Computed values

| compound | space group | case | functional | density of states N(E) averaged over approximately E<sub>F</sub> ± 0.4 eV [states/eV per atom] |
|---|---|---|---|---|
| Al<sub>2</sub>Au | I4/mcm, No. 140 | neutral aluminum-site vacancy, cell size N<sub>atoms</sub> = 24 | PBEsol | 0.362 |